With DFT (r2SCAN), we obtain for Be2Hg5Te7 (R3m) (remark: without LO-TO splitting) a highest zone-center phonon frequency of 480 cm⁻¹.

Calculations on Y2NaAgS4 (Pm) with DFT-PBEsol yield a volume of 22.7 Å³ per atom.